Calculated properties

With ωB97X-D3(BJ), we obtain for the transition state for gas-phase abstraction from Nb(CH3O)5 by atomic oxygen to give Nb(CH3O)4(HCHO) and OH (triplet path) a C-H distance (breaking bond) of 1.21 Å, a C-H Mayer bond order (breaking bond) of 0.71, a O-H distance (forming bond) of 1.47 Å and a O-H Mayer bond order (forming bond) of 0.26.
Calculations on the gas-phase abstraction Si(CH3)3(N(CH3)2) + Cl → Si(CH2)(CH3)2(N(CH3)2) + HCl with ωB97X-D3(BJ) yield a C-H distance (reacting bond in the first reactant) of 1.10 Å, a C-H Mayer bond order (reacting bond in the first reactant) of 0.92 and a Hirshfeld charge on the C at the reaction site in the first reactant of -0.24 e.
Calculations on O + Nb(CH3O)5 → OH + Nb(CH3O)4(HCHO) (abstraction, gas phase) with ωB97X-D3(BJ) yield a C-H distance (reacting bond in the first reactant) of 1.10 Å, a C-H Mayer bond order (reacting bond in the first reactant) of 0.96, a Hirshfeld charge on the Nb in the first reactant of 1.00 e and a Hirshfeld charge on the C at the reaction site in the first reactant of -0.03 e.